TaNbC (space group P2/m), neutral C interstitial, 24-atom cell | DFT (PBE) (remark: doubtful: the average over energy may be far from the value at the Fermi level itself, and can even change the other way) | mean density of states in a window of roughly ±0.4 eV centred on E$_{F}$ 0.368 states/eV per atom